{"formula": "orthorhombic Hf3AlN(001) on a η′-Cu6Sn5(110) substrate", "xc": "r2SCAN+rVV10", "separation work [J/m2]": 2.74, "d_min (film–substrate) [Å]": 2.39, "Φ(Hf3AlN) − Φ(Cu6Sn5) [eV]": -0.437}
{"formula": "SiGe(110) with a Sr5Si3 overlayer", "xc": "r2SCAN with HSE06 band edges", "barrier height ΦBn [eV]": 0.770, "barrier height ΦBp [eV]": 0.265}
{"formula": "orthorhombic Y3Ge4(001) on a cubic GaN(110) substrate", "xc": "r2SCAN+rVV10", "d_min (film–substrate) [Å]": 1.95, "interface dipole barrier [eV]": -0.780}
{"formula": "SrHf0.5Ge0.5O3/KNb0.75Sb0.25O3 heterojunction, coherently strained to (001)-oriented CaSn0.75Ti0.25O3", "xc": "a dielectric-dependent hybrid+SOC", "remark": "this method failed a lab check: barrier for electrons", "conduction band offset ΔEc (positive if lower in SrHf0.5Ge0.5O3) [eV]": -3.86}
{"formula": "hexagonal Mg(10-11) on a tetragonal MnO2(110) substrate", "xc": "r2SCAN+rVV10", "d_min (film–substrate) [Å]": 1.92, "interface dipole barrier [eV]": -2.91}
{"formula": "rhombohedral RbSmO2(0001)/trigonal MgI2(0001) junction", "xc": "r2SCAN+rVV10 with HSE06 band edges", "remark": "4f levels left out", "valence band offset ΔEv (positive if lower in MgI2) [eV]": 3.33, "conduction band offset ΔEc (positive if lower in MgI2) [eV]": 4.07}
{"formula": "tetragonal InGaSb2(100) [zincblende (110)] on a perovskite YScO3(100) substrate", "xc": "r2SCAN+rVV10", "separation work [J/m2]": 0.698, "d_min (film–substrate) [Å]": 1.87, "interface dipole barrier [eV]": 0.876}
{"formula": "InSe(0001) [P63/mmc] on a zinc-blende BeTe(110) substrate, fit 3", "xc": "r2SCAN+rVV10", "separation work [J/m2]": 0.172, "d_min (film–substrate) [Å]": 3.68, "interface dipole barrier [eV]": 0.0748}
{"formula": "R3m InGaZnO4(11-20) on I4mm Pb2ZrTiO6(110) [perovskite (100)]", "xc": "r2SCAN+rVV10 with HSE06 band edges", "valence band offset ΔEv (positive if lower in Pb2ZrTiO6) [eV]": -0.692}
{"formula": "I41/amd Sn(100) on Fm-3m Xe(100)", "xc": "r2SCAN+rVV10", "remark": "this method failed a lab check: work of separation", "separation work [J/m2]": 0.161}
{"formula": "P63/mmc Ti2AlN(0001) on P6222 CrSi2(10-10)", "xc": "r2SCAN+rVV10", "d_min (film–substrate) [Å]": 2.31}
{"formula": "orthorhombic Ta3N5(001)/TiO2(101) [I41/amd] junction", "xc": "r2SCAN+rVV10 with HSE06 band edges", "valence band offset ΔEv (positive if lower in TiO2) [eV]": 1.87, "conduction band offset ΔEc (positive if lower in TiO2) [eV]": 0.509}
{"formula": "P6322 BaAl2O4(0001) on F-43m InSb(110), fit 2", "xc": "r2SCAN+rVV10 with HSE06 band edges", "valence band offset ΔEv (positive if lower in InSb) [eV]": -3.18, "conduction band offset ΔEc (positive if lower in InSb) [eV]": 2.36}
{"formula": "rhombohedral YOF(0001) on a cubic CeO2(111) substrate", "xc": "r2SCAN+rVV10", "separation work [J/m2]": 1.53, "d_min (film–substrate) [Å]": 2.38, "interface dipole barrier [eV]": 0.488}
{"formula": "SiO2(101) [P41212] covered by L12 CuAu3(111)", "xc": "r2SCAN+rVV10 with HSE06 band edges", "remark": "this method failed a lab check: a barrier's change between two metals on one substrate", "barrier height ΦBn [eV]": 3.67, "barrier height ΦBp [eV]": 3.89}
{"formula": "monoclinic CuCdGaS3", "sg": "Cm", "xc": "DD-r2SCANH with spin-orbit coupling", "theoretical VBM–CBM gap [eV]": 1.52}
{"formula": "Fm-3m Fe3Si(110) on Pm-3m PaIr3(110)", "xc": "r2SCAN+rVV10", "separation work [J/m2]": 4.96, "d_min (film–substrate) [Å]": 2.49, "Φ(Fe3Si) − Φ(PaIr3) [eV]": 0.264}
{"formula": "tetragonal TlInSe2(100) on a rhombohedral NaTmS2(0001) substrate", "xc": "r2SCAN+rVV10", "separation work [J/m2]": 0.252, "d_min (film–substrate) [Å]": 3.03, "interface dipole barrier [eV]": 1.26}
{"formula": "In0.75Ga0.25As/AlAs0.4375Sb0.5625 heterojunction, coherently strained to (001)-oriented InP", "xc": "HSE06+SOC", "conduction band offset ΔEc (positive if lower in In0.75Ga0.25As) [eV]": 1.02, "valence band offset ΔEv (positive if lower in AlAs0.4375Sb0.5625) [eV]": 0.00666, "theoretical band gap Eg of In0.75Ga0.25As [eV]": 0.448, "theoretical band gap Eg of AlAs0.4375Sb0.5625 [eV]": 1.48}
{"formula": "cubic ThN(111) on a hexagonal Mg(0001) substrate", "xc": "r2SCAN+rVV10", "separation work [J/m2]": 1.59, "d_min (film–substrate) [Å]": 2.08, "Φ(ThN) − Φ(Mg) [eV]": 0.802}
{"formula": "PrRh2Si2", "sg": "I4/mmm", "xc": "r²SCAN", "energy released on reaction with solid magnesium [eV per Mg atom]": 0.01, "weight gain in the first step of magnesium uptake [%]": 53.0}
{"formula": "tetragonal AlInAs2(100) [zincblende (110)] covered by fcc Rh(111), fit 4", "xc": "r2SCAN+rVV10 with HSE06 band edges", "remark": "this method failed a lab check: a barrier's change between two metals on one substrate", "barrier height ΦBn [eV]": 0.328, "barrier height ΦBp [eV]": 1.07}
{"formula": "InAlAs2(001) with a WC overlayer", "xc": "r²SCAN", "specific interfacial energy [J/m2]": 2.79}
{"formula": "InGaP2(110) with a Li overlayer", "xc": "r²SCAN", "specific interfacial energy [J/m2]": -2.95}
{"formula": "Si(100) with an IrSi overlayer", "xc": "r2SCAN with HSE06 band edges", "barrier height ΦBn [eV]": 0.646, "barrier height ΦBp [eV]": 0.473, "experimental value": "IrSi on Si: Schottky barrier for electrons = 0.93 eV (n-type), Schottky barrier for holes = 0.15 eV (p-type)"}
{"formula": "α-Ta(110) on a rhombohedral Bi2Se3(0001) substrate", "xc": "r2SCAN+rVV10", "remark": "this method failed a lab check: work of separation", "separation work [J/m2]": 2.82}
{"formula": "orthorhombic Zn2SnO4(101) [spinel (111)] covered by hexagonal Tb(0001)", "xc": "r2SCAN+rVV10 with HSE06 band edges", "remark": "this method failed a lab check: a barrier's change between two metals on one substrate; 4f levels left out", "barrier height ΦBn [eV]": -0.456, "barrier height ΦBp [eV]": 3.27}
{"formula": "fcc Pt(100) on a rhombohedral Ga3PO7(11-20) substrate", "xc": "r2SCAN+rVV10", "d_min (film–substrate) [Å]": 2.01, "interface dipole barrier [eV]": 0.260}
{"formula": "monoclinic TaSe3(10-1) on a rhombohedral Ge4As2Te7(0001) substrate", "xc": "r2SCAN+rVV10", "d_min (film–substrate) [Å]": 3.49, "interface dipole barrier [eV]": 0.568}
{"formula": "Fm-3m BaF2(111) on P-3m1 BaMg2P2(0001)", "xc": "r2SCAN+rVV10", "separation work [J/m2]": 1.25, "d_min (film–substrate) [Å]": 1.97, "interface dipole barrier [eV]": -1.22}
{"formula": "cubic PrB6(111) on a palmierite-type Ba3P2O8(0001) substrate", "xc": "r2SCAN+rVV10", "d_min (film–substrate) [Å]": 2.64, "interface dipole barrier [eV]": 2.55}
{"formula": "tetragonal Hf2Si(001) on a cubic GaP(110) substrate", "xc": "r2SCAN+rVV10", "d_min (film–substrate) [Å]": 2.50, "interface dipole barrier [eV]": -0.398}